Ba3ZrTi2O9 (Amm2), -1% biaxial strain in the (001) plane
functional: evGW0@r2SCAN
calculated E_gap: 3.9 eV

Ca2Ta2O7 (Fd-3m), +2% biaxial strain in the (001) plane
functional: DD-RSH-CAM
calculated E_gap: 4.5 eV

Cd3S2Se (P6_3mc), at 2 GPa
functional: evGW@r2SCAN
calculated E_gap: 2.1 eV

K2UO4 (I4/mmm), +3% biaxial strain in the (100) plane
functional: DFT (PBEsol)
calculated E_gap: 2.0 eV

PtCoNi (P3m1)
functional: DFT-LDA
calculated E_gap: 0.0 eV

CuCo2Sn2 (Pmma), +1.6% biaxial strain in the (100) plane
functional: TASK
calculated E_gap: 0.0 eV

Hg2CdSeTe2 (P3m1)
functional: HSE06 hybrid DFT
calculated E_gap: 0.2 eV

Cd5MgSe4Te2 (P3m1)
functional: DFT (PBEsol)
calculated E_gap: 0.2 eV

LiSn2Cl5 (P1), +2% biaxial strain in the (001) plane
functional: HSE06 hybrid DFT
calculated E_gap: 3.3 eV

CsY5S8 (C2/m), -1.2% biaxial strain in the (001) plane
functional: HSE06 hybrid DFT
calculated E_gap: 3.1 eV

Pd8Mn (I4/mmm)
functional: HSE03
calculated E_gap: 0.0 eV

Pb2Lu2O5 (P4/mmm), on the lattice of Ba2Lu2O5
functional: HSE06 hybrid DFT
calculated E_gap: 1.4 eV